Q: What does HSE06 ΔSCF on r2SCAN geometries give for Cl on C's site next to Si on C's site in 4H-SiC (space group P63mc) (4H polytype, charge +3, on the C site with 4 Si at 1.89 Å, atom: Cl with 4 Si at 2.24 to 2.38 Å, part of the defect) (remark: such values missed their lab check, which had only other elements)?
A: The core-level Cl 2p binding-energy shift (relative to Cl on C's site at charge +3) is -0.12 eV.